Simulation summary

- hydroxylated α-Al2O3(0001), with 15.3 bridging OH per nm², reaction O-H* + TiCl4 → O-TiCl3* + HCl (first ligand exchange), 1.37 nm² cell: rev-vdW-DF2//r2SCAN+rVV10 (remark: r2SCAN+rVV10 missed its lab check on barriers) Ea from an intermediate 0.60 eV, energy of the transition state above the separated reactants -0.71 eV, activation energy of the reverse reaction starting from an intermediate 0.63 eV, overall energy barrier including desorption (largest rise from any state to a later one) 1.11 eV
- gaseous ZrCl3(O2CH)⁻, doublet, anion of: trichloro(formato)zirconium: ωB97X-D3(BJ) maximum Hirshfeld spin population on a single Cl atom 0.07, Hirshfeld spin population on the formato ligand 0.09
- an isolated pair of neutral Al and Sr atoms, lowest electronic state found, head-on collision, by centre-of-mass energy: scalar-relativistic MP2 (remark: not checked against measurements) minimum internuclear distance at a collision energy of 1 eV 2.427 Å, minimum internuclear distance at a collision energy of 3 eV 2.121 Å, minimum internuclear distance at a collision energy of 10 eV 1.709 Å, minimum internuclear distance at a collision energy of 30 eV 1.361 Å, minimum internuclear distance at a collision energy of 100 eV 1.024 Å, minimum internuclear distance at a collision energy of 300 eV 0.734 Å
- α-cristobalite SiO2(101) with 4.9 single silanols per nm², reaction O-SiPh(OMe)2* + H2O → O-Si(OH)(OMe)2* + C6H6 (co-reactant's ligand exchange; following O-H* + SiPh(OMe)3 → O-SiPh(OMe)2* + MeOH; the grafted Si is bonded to one O of the surface), 1.63 nm² cell: transition-state theory on HSE06-D3(BJ)//r2SCAN+rVV10 (remark: r2SCAN+rVV10 missed its lab check on barriers) log₁₀ of the rate of crossing the barrier from the gas, per free site, in s⁻¹, at p = 1 Torr and T = 100 °C -18.7, log₁₀ of the rate of crossing the barrier from the gas, per free site, in s⁻¹, at p = 1 Torr and T = 200 °C -14.5, log₁₀ of the rate of crossing the barrier from the gas, per free site, in s⁻¹, at p = 1 Torr and T = 300 °C -11.6, log₁₀ of the rate of crossing the barrier from the gas, per free site, in s⁻¹, at p = 1 Torr and T = 400 °C -9.6, log k (base 10, s⁻¹) referenced to the adsorbed state, T = 100 °C -16.5, log k (base 10, s⁻¹) referenced to the adsorbed state, T = 200 °C -10.3
- 4H-silicon carbide, complex formed by oxygen in an interstitial position and hydrogen in an interstitial position (O_i–H_i), 4H polytype, charge +1, Cs symmetry, atom: the defect's O, with 1 C and 2 Si as neighbours: DFT (r2SCAN) Einstein frequency along the stiffest axis (all other atoms fixed) 880 cm^-1, ν̃_E (intermediate-stiffness axis, all other atoms fixed) 675 cm^-1, single-atom vibrational frequency in the softest direction with all other atoms frozen 315 cm^-1
- t-phase (P42/nmc) HfO2 with Si dopants on 12.5% of cation sites filling adjacent cation planes in turn, planes normal to c in the polar phase, Hf28Si4O64 supercell, cell shape and volume relaxed to zero stress: hybrid DFT (HSE06) (remark: the same calculation in r2SCAN+rVV10 missed its lab check; the tetragonal cell is distorted, and is tetragonal only on average) mean static k value at fixed strain 25.8, smallest principal component of the clamped static dielectric tensor 17.6, intermediate principal value of the clamped static dielectric tensor 29.5, largest principal low-frequency dielectric constant, clamped (fixed strain) 30.5
- non-crystalline Ga-Zn oxide of metal composition Ga:Zn = 1:2, Ga atom (with a share of the trapped electrons; neighbours O at 1.90, 1.92 and 1.94 Å; nearest metal Ga at 2.55 Å; 2.93 Å from the defect) at interstitial H (charge -1; as a hydroxyl; nearest metals Zn at 2.5 Å, Zn at 2.7 Å, Zn at 2.8 Å, Ga at 2.9 Å and Ga at 3.0 Å): DFT (r2SCAN) (remark: a learned potential made the glass; it may ionize in a larger cell; metals trap two of the electrons, and in HSE06 such forms are almost never as stable as charge +1) change in s-orbital occupation in the atomic sphere relative to the same atom in the defect-free structure 0.14
- amorphous Si3N4 with 4.3 NH2 and 4.3 NH per nm², reaction N-H* + MoCl5 → N-MoCl4* + HCl at a full inhibitor layer of HCOOH (bound by HCOOH + NH2* → CHO2* + NH3; 4.3 per nm²), 1.16 nm² cell, gas at 10 Pa: transition-state theory on HSE06-D3(BJ)//r2SCAN+rVV10 (remark: not checked against measurements; its edge-sharing tetrahedra may be unusually reactive; one patch of a glass that a learned potential made; the slab has a lower form; with estimated vibrations) log10 of the site-normalised net rate (s⁻¹) at 250 °C, parallel reactions not considered -0.1, log10 of the site-normalised net rate (s⁻¹) at 400 °C, parallel reactions not considered -0.3, log10 of the site-normalised net rate (s⁻¹) at 550 °C, parallel reactions not considered -0.3